compound & symmetry & expt. & functional & lattice constant a [Å] & lattice constant c [Å] \\
\hline
rutile FeF2 & P42/mnm & a = 4.697, c = 3.309 Å (rutile) & r²SCANh & 4.663 & 3.313 \\